According to DFT (r2SCAN), Al1 Cr2 S6 V1 [#146] has a field gradient Vzz (Al) of 0.20 ×10²¹ V/m², a field gradient's asymmetry (Al) of 0.00, a quadrupole coupling size (Al) of 0.713 MHz, a highest NQR line (Al) of 0.214 MHz, a field gradient Vzz (V) of 7.01 ×10²¹ V/m² and a field gradient's asymmetry (V) of 0.00.

At the r²SCAN shifted to the HSE06 gap level, RbTlTiO3 [Cmcm] shows a refractive index at 589 nm (along a) of 2.06, a refractive index at 589 nm (along b) of 2.06 and a refractive index at 589 nm (along c) of 2.02.

At the DFT (r2SCAN) level, Pt5InSn [P4/mmm] shows a nearest neighbours (Pt–Sn) of 2.70 Å and a nearest neighbours (Pt–In) of 2.82 Å.

At the r²SCAN+rVV10 level, C₉H₁₈ClN [#4] shows a quadrupole coupling size (Cl) of 6.17 MHz and a highest NQR line (Cl) of 3.11 MHz.